DFT results

crystal  case  functional  remark  O 1s core-level binding energy (CLBE, from the surface's pre-adsorption vacuum level, aligned to one measured peak) [eV]  O 1s binding energy shift relative to the substrate peak [eV]  initial-state contribution to the O 1s core-level shift relative to the substrate peak [eV]  final-state component of the O 1s CLS (referenced to the substrate line) [eV]
a-HfO2 with F coverage of 6.7 nm⁻²  O atom (bonded to 2 H, and to Hf of the surface; donating an H bond to F) of intact adsorbed H2O, at a coverage of 0.84/nm²  r2SCAN ΔSCF on r2SCAN+rVV10 geometries  its lab check passed, but had no case like this; one small patch, and a learned potential made the glass; the surface is metastable, as it has a lower form; a bond of the surface opens  540.09  4.46  2.10  2.36